{"formula": "a stack of orthorhombic Hf0.5Zr0.5O2(100) on amorphous SiO2", "case": "interface 1", "xc": "HISS", "remark": "one small model of the interface; the same calculation in HSE06 missed its lab check", "valence band offset (VBM of orthorhombic Hf0.5Zr0.5O2 less that of amorphous SiO2) [eV]": 0.61, "conduction band offset (CBM of amorphous SiO2 less that of orthorhombic Hf0.5Zr0.5O2) [eV]": 1.49}
{"formula": "stack of amorphous Al2O3 on bixbyite In2O3(001)", "case": "the stack's interface 1", "xc": "r²SCAN", "remark": "one small model of the interface; the same calculation in HSE06 missed its lab check", "valence band offset (VBM of bixbyite In2O3 less that of amorphous Al2O3) [eV]": 0.05, "conduction band offset (CBM of amorphous Al2O3 less that of bixbyite In2O3) [eV]": 2.65}
{"formula": "stack of pseudomorphic Ge on Si(001)", "case": "the stack's interface 1", "xc": "HISS", "remark": "the same calculation in HSE06 missed its lab check", "valence band offset (VBM of Ge less that of Si) [eV]": 1.03}
{"formula": "a stack of SiO2 on Si(111)", "case": "interface 2", "xc": "HSE", "remark": "one small model of the interface; this method missed its lab check", "VBO (VBM of Si minus VBM of amorphous SiO2) [eV]": 3.65, "conduction band edge offset between Si and amorphous SiO2 (positive when the Si edge is lower) [eV]": 2.70}